With GGA-PBEsol, we obtain for a neutral Ge vacancy (site 1 of 2) in Mn2FeGe3 (space group Cmmm) (36-atom cell) (remark: doubtful) a total magnetic moment per cell of 34.22 Bohr magnetons.

Calculations on a neutral Mn-on-Y antisite in Y2MnNiO6 (space group C2/m) (40-atom cell) with r²SCAN yield a total magnetic moment per cell of 24 Bohr magnetons and a largest local spin magnetic moment μ_spin of 3.467 Bohr magnetons.

Calculations on Cl substituting for S (site 2 of 3) in Si2S3Se (space group Cm) (on 1 of 24 sublattice sites) with DFT-LDA yield a total magnetic moment per cell of 1 Bohr magnetons and a largest local spin magnetic moment μ_spin of 0.238 Bohr magnetons.

Calculations on C substituting for N (site 4 of 4) in Y6ScInN8 (space group P2/m) (doped with 6.25% carbon) with GGA-PBEsol (remark: doubtful: the moment doesn't fit the electron count, so bands are partly filled on this k-mesh) yield a total magnetic moment per cell of 0.550 Bohr magnetons and a largest local spin magnetic moment μ_spin of 0.141 Bohr magnetons.

With MS-B86bl, we obtain for a neutral Cl monovacancy in Cs2TeCl4Br2 (space group I4/mmm) (36-atom supercell) a total magnetic moment per cell of 0.999 Bohr magnetons and a largest local spin magnetic moment μ_spin of 0.365 Bohr magnetons.

With DFT-LDA, we obtain for Pb substituting for Sb in CsCaSbCl6 (space group P312) (16.7% Pb) a total magnetic moment per cell of 0.994 Bohr magnetons and a largest local spin magnetic moment μ_spin of 0.083 Bohr magnetons.

Calculations on Zn substituting for Li (site 2 of 2) in Li2CoSnS4 (space group Pc) (1 in 8) with GGA-PBEsol yield a total magnetic moment per cell of 11 Bohr magnetons and a largest local spin magnetic moment μ_spin of 2.038 Bohr magnetons.

With r²SCAN, we obtain for Cl substituting for O (site 3 of 3) in La2CrO6 (space group C2/c) (on 1 of 24 sublattice sites) a total magnetic moment per cell of 1 Bohr magnetons and a largest local spin magnetic moment μ_spin of 0.810 Bohr magnetons.

With GGA-PBEsol, we obtain for Zr substituting for Ru in FeSi-type RuGe (on 1 of 16 sublattice sites) (remark: doubtful: the moment doesn't fit the electron count, so bands are partly filled on this k-mesh) a total magnetic moment per cell of 0.641 Bohr magnetons and a largest local spin magnetic moment μ_spin of 0.065 Bohr magnetons.

Calculations on Fe substituting for Cu (site 2 of 5) in Y2Cu7Al (space group P-4m2) (1 in 28) with GGA-PBEsol (remark: doubtful) yield a total magnetic moment per cell of 2.03 Bohr magnetons.

Calculations on Cl substituting for Se (site 1 of 2) in Mo2SSe2Te (space group P3m1) (doped with 25% chlorine) with DFT-LDA (remark: doubtful) yield a total magnetic moment per cell of 0.000 Bohr magnetons and a largest local spin magnetic moment μ_spin of 0.000 Bohr magnetons.

With r²SCAN, we obtain for Hf substituting for Sr in scheelite-type SrMoO4 (space group I41/a) (1 in 4) a total magnetic moment per cell of 2 Bohr magnetons and a largest local spin magnetic moment μ_spin of 0.685 Bohr magnetons.

With DFT-LDA, we obtain for a neutral As monovacancy (site 2 of 4) in Ga2Al5BAs8 (space group Fmm2) (32-atom supercell) (remark: doubtful: the moment doesn't fit the electron count, so bands are partly filled on this k-mesh) a total magnetic moment per cell of 0.854 Bohr magnetons and a largest local spin magnetic moment μ_spin of 0.059 Bohr magnetons.

Calculations on Te substituting for Ge in LT-TiPtGe (doped with 25% tellurium) with GGA-PBEsol (remark: doubtful: the moment doesn't fit the electron count, so bands are partly filled on this k-mesh) yield a total magnetic moment per cell of 1.817 Bohr magnetons and a largest local spin magnetic moment μ_spin of 0.386 Bohr magnetons.

With DFT-LDA, we obtain for In substituting for Zn in Mg2ZnS3 (space group Cc) (on 1 of 6 sublattice sites) (remark: doubtful: the moment doesn't fit the electron count, so bands are partly filled on this k-mesh) a total magnetic moment per cell of 0.889 Bohr magnetons and a largest local spin magnetic moment μ_spin of 0.377 Bohr magnetons.

With HLE16, we obtain for As substituting for S (site 2 of 2) in Na3BS3 (sodium orthothioborate) (space group C2/c) (on 1 of 12 sublattice sites) a total magnetic moment per cell of 1.003 Bohr magnetons and a largest local spin magnetic moment μ_spin of 0.475 Bohr magnetons.

Calculations on La substituting for Ba (10-fold site) in Ba2V3O9 (space group P21) (on 1 of 4 sublattice sites) with OFR2 yield a total magnetic moment per cell of 3 Bohr magnetons and a largest local spin magnetic moment μ_spin of 1.407 Bohr magnetons.

Calculations on a neutral Sb monovacancy in NaLi2Sb (space group Fm-3m) (32-atom supercell) with r²SCAN (remark: doubtful) yield a total magnetic moment per cell of 1 Bohr magnetons.

With r²SCAN, we obtain for Fe substituting for Ge in Bi2Ge3O9 (space group P63/m) (on 1 of 6 sublattice sites) a total magnetic moment per cell of 4 Bohr magnetons and a largest local spin magnetic moment μ_spin of 3.062 Bohr magnetons.

With HISS, we obtain for a neutral Co monovacancy in a sheet of CoCl3 (cobaltic chloride) (32-atom supercell) a total magnetic moment per cell of 7 Bohr magnetons and a largest local spin magnetic moment μ_spin of 3.108 Bohr magnetons.

With r²SCAN, we obtain for a neutral Sr interstitial in Cs2SrCdCl6 (space group Fm-3m) (30-atom supercell) a total magnetic moment per cell of 0.000 Bohr magnetons and a largest local spin magnetic moment μ_spin of 0.379 Bohr magnetons.

With HLE16, we obtain for a neutral O vacancy (site 4 of 4) in CaMg2Ti2O7 (space group Imm2) (24-atom cell) a total magnetic moment per cell of 2.001 Bohr magnetons and a largest local spin magnetic moment μ_spin of 0.784 Bohr magnetons.

With v2-sregTM, we obtain for a neutral Nb-on-Ni antisite in NbCo4Ni (space group F-43m) (24-atom supercell) (remark: doubtful) a total magnetic moment per cell of 20.23 Bohr magnetons.

Calculations on a neutral Sr monovacancy in Dion–Jacobson layered perovskite CsSr2Nb3O10 (32-atom supercell) with GGA-PBEsol (remark: doubtful: the moment doesn't fit the electron count, so bands are partly filled on this k-mesh) yield a total magnetic moment per cell of 0.710 Bohr magnetons and a largest local spin magnetic moment μ_spin of 0.080 Bohr magnetons.

With GGA-PBEsol, we obtain for As substituting for Te (next to 2 Ba and 2 La) in BaLa2Te4 (space group Cmcm) (1 in 16) a total magnetic moment per cell of 0.980 Bohr magnetons and a largest local spin magnetic moment μ_spin of 0.464 Bohr magnetons.

Calculations on B substituting for Si in Zn2SiO4-V (space group Imma) (1 in 4) with r2SCAN+D3(BJ) (remark: doubtful: the moment doesn't fit the electron count, so bands are partly filled on this k-mesh) yield a total magnetic moment per cell of 0.514 Bohr magnetons and a largest local spin magnetic moment μ_spin of 0.087 Bohr magnetons.

Calculations on the neutral H interstitial in Al4N3P (space group Cmc21) (48-atom supercell) with DFT-LDA yield a total magnetic moment per cell of 0.998 Bohr magnetons and a largest local spin magnetic moment μ_spin of 0.350 Bohr magnetons.

With r²SCAN, we obtain for a neutral Na-on-Sn antisite (site 1 of 2) in NaLiSn2Br6 (space group R3) (30-atom cell) (remark: doubtful: the moment doesn't fit the electron count, so bands are partly filled on this k-mesh) a total magnetic moment per cell of 0.778 Bohr magnetons and a largest local spin magnetic moment μ_spin of 0.188 Bohr magnetons.

With r²SCAN, we obtain for Ta substituting for W in a sheet of Ag2WSe4 (on 1 of 4 sublattice sites) (remark: doubtful) a total magnetic moment per cell of 0.500 Bohr magnetons and a largest local spin magnetic moment μ_spin of 0.052 Bohr magnetons.

With PBEsol+SOC, we obtain for Ni substituting for Ga in beta-gallium monoselenide (on 1 of 16 sublattice sites) (remark: doubtful: the moment doesn't fit the electron count, so bands are partly filled on this k-mesh) a total magnetic moment per cell of 0.769 Bohr magnetons, a largest local spin magnetic moment μ_spin of 0.486 Bohr magnetons and a maximum absolute m_orb over all atomic sites of 0.171 Bohr magnetons.

With TASK, we obtain for a neutral Fr monovacancy in FrCoF3 (space group P63/mmc) (30-atom supercell) a total magnetic moment per cell of 18.99 Bohr magnetons and a largest local spin magnetic moment μ_spin of 2.876 Bohr magnetons.

Calculations on Mn substituting for Si (next to 3 Ge and 1 Si) in SiGe (space group Cm) (on 1 of 18 sublattice sites) with DFT-LDA yield a total magnetic moment per cell of 3.002 Bohr magnetons and a largest local spin magnetic moment μ_spin of 3.046 Bohr magnetons.